Simulation summary

Q: What does r2SCAN give for NbPt2 (Immm, orthorhombic) (-0.8% biaxial strain in the (001) plane)?
A: The longest Nb–neighbour distance in the first coordination sphere is 2.882 Å and the lattice strain perpendicular to the (001) planes is 0.668 %.

Task: estimate the HSE06 result for CaAu2SiSTe3 (Cm, monoclinic).
Answer: calculated minimum direct energy gap 1.282 eV

Task: estimate the SevenNet-l3i5 (machine-learned potential) result for CaPb2SnTe4 (P2/m, monoclinic).
Answer: volume per atom 34.4 Å³ per atom

Task: estimate the PBEsol result for Sn2Ge3Si3 (Cmm2, orthorhombic).
Answer: E_f 0.09 eV per atom

Task: estimate the WC result for Ti2Mo2Ru (I4/mmm, tetragonal).
Answer: electronic DOS in a window of about ±0.2 eV centered on the Fermi energy 0.496 states/eV per atom

Task: estimate the HSE06 result for CuAl5 (P4/mmm, tetragonal) (remark: doubtful).
Answer: electronic DOS in a window of about ±0.2 eV centered on the Fermi energy 0.312 states/eV per atom

Task: estimate the M06-SX result for InAlO2 (Pna21, orthorhombic).
Answer: calculated minimum direct energy gap 2.833 eV

Task: estimate the PBEsol result for Ca4N2ClI (P-6m2, hexagonal) (-1% uniaxial strain along [11-20]).
Answer: lowest zone-centre optic mode frequency (negative when imaginary) 63.02 1/cm

Q: What does PBEsol+DMFT give for TaCo2Al (Fm-3m, cubic) (-1.5% uniaxial strain along [110])?
A: The largest long-lived d-shell local moment in the paramagnetic state is 0.483 μB, the maximum instantaneous local moment of a d shell is 1.454 μB and the m*/m_band is 1.858.

Task: estimate the PET-OMAD-S (machine-learned potential) result for PdNiGe (P4/nmm, tetragonal) (-1.5% biaxial strain in the (110) plane).
Answer: volume per atom 13.0 Å³ per atom

Task: estimate the PBEsol result for Ni2AuSi (P4/mmm, tetragonal).
Answer: stiffness matrix element C13 186.9 GPa, stiffness matrix element C33 264.8 GPa, stiffness matrix element C44 91.34 GPa, polarization-averaged intraband plasma energy 4.549 eV, intraband plasma frequency ω_p (E ∥ ab) 4.779 eV and Drude ħω_p (c-axis component) 4.050 eV

Q: What does HSE06 give for 1T-PtTe2 (-1.6% biaxial strain in the (0001) plane) (remark: without LO-TO splitting)?
A: The highest phonon wavenumber at q = 0 (without LO–TO splitting) is 183 1/cm.